1. Fe1 Ni1 P1 (P-62m, no. 189): MACE-MPA-0 (machine-learned potential) volume 10.9 Å3/atom
2. Sc2OsNi (P4/mmm): HSE volume 16.1 Å3/atom
3. Ti5Al2C3 (R-3m): SevenNet-l3i5 (machine-learned potential) volume 13.3 Å3/atom
4. Ba1 Sb1 (P6_3/mmc, no. 194): SCAN+rVV10 volume 43.0 Å3/atom
5. Cr1 Ir6 Ru2 (C2/m, no. 12), biaxially strained by +1.6% in the (001) plane: GGA-PBEsol volume 13.9 Å3/atom
6. Ba2SrFe3O9 (P-3m1): SevenNet-0 (machine-learned potential) volume 12.8 Å3/atom
7. CrCo (P-6m2): mBEEF volume 10.3 Å3/atom
8. VRuCoSi3 (Pmm2): PET-OMat-S (machine-learned potential) volume 14.3 Å3/atom